r2SCAN predicts that NaPt3O6 [Cmmm, No. 65] has a magnetic moment of 0.06 μB per atom. rev-vdW-DF2 predicts that PtSeI [P-1] has a computed band gap of 0.00 eV. r²SCAN+U gives AgMnF3 [R-3, No. 148] (remark: the magnetic order is undecided) a largest atomic moment of 4.24 μB, a magnetisation of 0.79 T and a lead of parallel spins over the best other order of -0.2 meV per magnetic atom. r2SCAN gives SrNi5Ga3 [Cmcm] a volume of 15.1 Å³ per atom. r2SCAN predicts that MgZrNb2N4 [Pmma] has a formation energy of -1.56 eV per atom. PBE predicts that BaSiO3 [R-3m, No. 166] has a computed least direct gap of 3.48 eV. r2SCAN predicts that LaCo2B2C [I4/mmm] has a magnetic moment of 0.00 μB per atom. PBE predicts that Na2FeTeO6 [P-1] has a formation energy of -1.24 eV per atom.